Calculated properties

crystal & case & functional & remark & change in the mean binding-energy difference O 1s less In 3d (relative to crystalline In2O3) [eV] & change in the mean binding-energy difference O 1s less Ga 2p (relative to crystalline β-Ga2O3) [eV] & change in the mean binding-energy difference O 1s less Zn 2p (relative to crystalline ZnO) [eV] \\
\hline
a-InGaZnO₄ obtained at a quenching rate of 270 K ps⁻¹ & defect-free quenched configuration #6 & LAK ΔSCF on r²SCAN geometries & such values missed their lab check; a learned potential made the glass & 0.20 & -0.35 & -0.28 \\